Simulation summary

Si–N bond-breaking reaction between H₂SO₄ and Si(NH₂)₃-NHSiH₃ (silicon nitride in the cluster approximation) under aqueous conditions, 1 M pre-complexed etchant, +3 explicit H2O, associative route by ωB97M-V/SMD//B3LYP-D4 (remark: this method missed its lab check; probably overstates the barrier, as another protonated group would leave first; ωB97M-V's Si-N barriers are far below those from measured etch rates) => Gibbs free energy barrier at 25 °C (largest rise from the reactants or any preceding minimum) 55.0 kJ/mol, log10 of the Eyring rate constant per bond (s⁻¹) at 25 °C and 1 M preassociated etchant 3.1
HF₂⁻-induced Si–C bond scission in SiF₃–CH₃ (low-k OSG cluster model) in aqueous solution, no further explicit waters, etchant at 1 mol/L, associative path by r2SCAN-D4/SMD//B3LYP-D4 (remark: this method missed its lab check; with so few waters the separated reactants lie too high, so the etchant seems too reactive) => Gibbs free energy barrier at 25 °C (largest rise from the reactants or any preceding minimum) 98.2 kJ/mol, log10(k_Eyring/s⁻¹) per bond at 25 °C with 1 mol/L etchant -4.4
Si–N bond-breaking reaction between H₃PO₄ and Si(NHSiH₃)(NH₂)₂-NHSiH₃ (silicon nitride in the cluster approximation) under aqueous conditions, associative attack at 1 molar etchant, with 3 more water molecules included explicitly by LC-ωPBE-D3(BJ)/SMD//B3LYP-D4 (remark: this method missed its lab check; probably overstates the barrier, as another protonated group would leave first; ωB97M-V's Si-N barriers are far below those from measured etch rates) => Gibbs free energy of activation ΔG‡ at 25 °C for the greatest climb from the reactants or any previously reached minimum (whether or not on the path) 48.2 kJ/mol, log10(k_Eyring/s⁻¹) per bond at 25 °C with 1 mol/L etchant 4.3
the aqueous oxidation of the Si-Ge bond of Si(GeH3)2F-GeH3 (a cluster model of SiGe) by H2O2, 3 further explicit waters, etchant at 1 mol/L, multistep oxidation by PBE0-D3(BJ)/SMD//B3LYP-D4 (remark: this method missed its lab check; ωB97M-V's barriers for Ge and SiGe are far above those from measured etch rates) => Gibbs free energy barrier at 25 °C (largest rise from the reactants or any preceding minimum) 84.2 kJ/mol, log10(k_Eyring/s⁻¹) per bond at 25 °C with 1 mol/L etchant -2.0